Computed values

Formula & Space group & Method & Bulk modulus [GPa] \\
\hline
CuMgO2 & C2/m & r2SCAN meta-GGA & 154 \\
BaNi$_2$F$_6$ & Pnma & r2SCAN meta-GGA & 77 \\
Sc2InC & P63/mmc & r2SCAN meta-GGA & 90 \\
CuCdGaS$_3$ & C222$_1$ & r2SCAN+rVV10 & 78 \\